When the bond scission of adsorbed CH3CH2CH2C that gives CH2CH2CH2C* and H* on ruthenium (0001) is calculated with optB88-vdW//rev-vdW-DF2 (remark: not checked against measurements), the reaction energy (each species adsorbed separately) is -0.14 eV. When the etch step (*Si)SiF3 + HCl(g) → *SiH + SiClF3(g) (HCl breaking the last Si-Si back bond; once the site has reacted with 2 HF) on (2×1) Si(100) with H on every dimer atom, one each (1.18 nm² cell) is calculated with r2SCAN+rVV10 (remark: not checked against measurements; other bonds change too), the reaction energy (from the separated reactants to the adsorbed products, before desorption) is -0.35 eV.